{"formula": "the reaction (Cp)* → cyclo[CCHCHCHCH]* + H* on Si/Ti-terminated C54-TiSi2(131) (axes a < b < c)", "xc": "RPBE//rev-vdW-DF2", "activation energy from the adsorbed reactant [eV]": 1.64}
{"formula": "wurtzite AlN", "sg": "#186", "case": "Ge atom occupying an Al lattice site complexed with a Be atom occupying an Al lattice site, charge -1, spin 1/2, about Cs symmetry, nucleus: N with 3 Al at 1.86 to 1.89 Å and 1 Ge at 2.00 Å, 2.0 Å from the atom with the most spin, mean of 2 alike", "xc": "DD-PBE0 on HSE06 geometries", "remark": "this charge is never the stable one", "a_iso(¹⁴N) [MHz]": 79.5, "¹⁴N anisotropic hyperfine constant b (A∥ = a + 2b) [MHz]": 6.08, "¹⁴N NQCC [MHz]": 1.40, "Voronoi spin population of the atom [electrons]": 0.144}
{"formula": "wurtzite GaN", "sg": "P63mc", "case": "In on Ga's site next to a vacancy of N, charge +2, spin 1/2, about Cs symmetry, nucleus: N with 3 Ga at 1.92 to 1.95 Å and 1 In at 2.11 Å, 2.11 Å from the atom with the most spin", "xc": "DD-PBE0 on HSE06 geometries", "a_iso(¹⁴N) [MHz]": 4.70, "¹⁴N anisotropic hyperfine constant b (A∥ = a + 2b) [MHz]": 2.68, "¹⁴N NQCC [MHz]": 0.73, "Voronoi spin population of the atom [electrons]": 0.050}
{"formula": "bare TiN(100) modified by 3:1 F-for-N replacement (5.6/nm²)", "case": "recoil ejection of F from the surface, one trajectory with 10.77 eV imparted along the outward normal to F lying 2.81 Å below the uppermost atom and held to the surface by 3 F-Ti bonds, 0.71 nm² surface cell at 0 K", "xc": "r2SCAN molecular dynamics", "potential energy change at 47.58 fs [eV]": 6.69, "potential energy change at 56.26 fs [eV]": 7.33, "potential energy change at 67.34 fs [eV]": 8.03, "potential energy change at 77.07 fs [eV]": 8.19, "potential energy change at 89.36 fs [eV]": 8.04}
{"formula": "Be-doped GaP (F-43m, 3.9×10²⁰ cm⁻³, 1.56% of Ga sites substituted)", "case": "neutral dopants in a periodic supercell, undoped r2SCAN lattice parameters, without SOC", "xc": "TASK on r2SCAN geometries", "remark": "not checked against measurements", "energy difference between the valence band edge and the Fermi level (Ev − EF) [eV]": 0.144, "conduction band edge energy measured from the Fermi level [eV]": 2.502}
{"formula": "W", "sg": "#229", "case": "Zn randomly substituted for W, c = 6.0/100 per lattice site, no phonons, direction-averaged", "xc": "LDA + Kubo-Greenwood on PBEsol geometries", "remark": "spin-orbit coupling, which is left out, would probably raise it", "residual resistivity ρ0 [uOhm cm]": 47.3, "ρ_res/c (c = defect concentration) [μΩ cm per % of sites]": 7.9}
{"formula": "BP", "sg": "#216", "case": "C solute atom at an B lattice site, coherent TB on (111),, ortho-twin, in the +1 charge state", "xc": "HSE06 on r2SCAN geometries (VASP)", "remark": "not checked against measurements; uncertain by about 0.005 eV from the potential step across the fault", "dopant segregation energy at the site closest to the fault plane, taken from the side of the polar fault with the lower dopant energy, negative values meaning segregation is favored [eV]": 0.045, "minimum segregation energy over sites near the planar fault, for the side of the polar fault on which the defect has the lower energy, negative if bound to the fault [eV]": 0.012}
{"formula": "N on O's site in amorphous Ga-Zn oxide (Ga:Zn = 1:2)", "case": "at an O site originally bonded to Ga at 1.85 Å, Zn at 2.01 Å, Zn at 2.01 Å, Zn at 2.10 Å", "xc": "HSE", "remark": "a learned potential made the glass; not checked against measurements, and a related check on crystals missed; the RPA puts such levels lower in energy; one site in one model; may include the glass's own relaxation", "(+/-) charge transition level below the CBM [eV]": 1.60}
{"formula": "silicon dangling bond backed by one germanium, one oxygen and one silicon atom near the interface of HfO2/SiO2 on Si0.5Ge0.5(001) strained to the silicon lattice", "case": "0.4 Å into the Si0.5Ge0.5 from interface 4, the lower (001) face of Si0.5Ge0.5 against SiO2, total charge 0, reaction: among the atoms of Si• + HF, a step that breaks Hf-F and forms Si-F", "xc": "RPBE", "remark": "one path at one site in one model; a more direct path may be much lower; the reactants have a lower arrangement; not checked against measurements", "forward barrier height [eV]": 1.35}
{"formula": "amorphous 3:2:1 indium-gallium-zinc oxide", "case": "O atom (bonded to 3 In and 1 Ga at 2.05 to 2.20 Å), defect-free, melt-quenched sample 7", "xc": "HSE06 on r2SCAN geometries", "remark": "such values missed their lab check; a learned potential made the glass", "oxygen-17 quadrupolar coupling C_Q [MHz]": -2.04}
{"formula": "the reaction Mo(CO)6* → Mo(CO)5* + CO* on Si-terminated tetragonal MoSi2(112) precovered with 4.8 I per nm²", "case": "1.65 nm² cell", "xc": "RPBE//rev-vdW-DF2", "remark": "the reactant is unbound in this method, so this means little", "activation energy from the adsorbed reactant [eV]": 1.53}
{"formula": "Rh(CH3)F5···Ga(CH3)2F product complex formed by gas-phase ligand exchange between RhF6 and Ga(CH3)3", "case": "2S + 1 = 4", "xc": "ωB97X-D3(BJ)", "entropy with respect to the infinitely separated reactants (298 K, 1 bar) [J/(mol K)]": -110.2, "fluorine–gallium interatomic distance (shorter additional reactant–reactant bond) [Å]": 1.87, "MBO(F–Ga) for the shorter additional inter-reactant bond": 0.58, "d(F–Ga) of the longer extra bond linking the two reactants [Å]": 2.07, "Mayer bond order of the longer additional F-Ga bond between the two reactants": 0.28, "Hirshfeld group charge Q of the atoms originating from the first reactant [e]": -0.64}
{"formula": "gallium zinc oxide (amorphous, 1 Ga per 5 Zn)", "case": "O atom (neighbours Ga at 1.88 Å (which has 4 O), Zn at 1.99 Å (4 O), Zn at 2.00 Å (4 O), Zn at 2.08 Å (5 O)), defect-free, melt-quenched sample 5", "xc": "HSE06 ΔSCF on r2SCAN geometries", "remark": "not checked against measurements; a learned potential made the glass", "oxygen 1s core-level binding energy minus its mean value in the film without defects [eV]": 0.36}
{"formula": "Pd", "sg": "#225", "case": "F in an interstitial position, at 1 bar F2, assuming no compound formation", "xc": "r2SCAN+rVV10 on rescaled r2SCAN geometries", "remark": "not checked against measurements; run without spin, though r2SCAN would give the crystal moments", "base-10 logarithm of the solid solubility of fluorine at 100 °C in atoms per matrix atom": -17.6, "base-10 logarithm of the solid solubility of fluorine at 400 °C in atoms per matrix atom": -11.5, "base-10 logarithm of the solid solubility of fluorine at 800 °C in atoms per matrix atom": -8.6}
{"formula": "sinoite (Si2N2O)", "case": "P atom occupying a Si lattice site complexed with a P atom occupying a Si lattice site, charge +1, spin 1/2, about C1 symmetry, nucleus: N with 1 P at 1.67 Å and 2 Si at 1.75 Å, 1.67 Å from the atom with the most spin", "xc": "PBEsol on HSE06 geometries", "remark": "this charge is never the stable one", "a_iso(¹⁴N) [MHz]": 29.8, "¹⁴N anisotropic hyperfine constant b (A∥ = a + 2b) [MHz]": 3.30, "¹⁴N NQCC [MHz]": -2.71, "Voronoi spin population of the atom [electrons]": 0.069}
{"formula": "A-type La2O3", "case": "C atom occupying a La lattice site, spin magnetic moments of 1 and 2 μB in charge states -2 and -3, respectively, metastable in charge state -3", "xc": "r²SCAN", "remark": "it has rearranged away from the named sites; one charge is never the lowest (negative U); the same atoms are lower as another defect", "mass-weighted lattice relaxation ΔQ between the -2 and -3 charge states [amu^½ Å]": 3.01, "maximum atomic displacement between charge states -2 and -3 [Å]": 0.26}